First-principles data

tetragonal Hf5Sb3 (space group I4/mcm) by DFT (LDA) -> formation enthalpy -0.56 eV per atom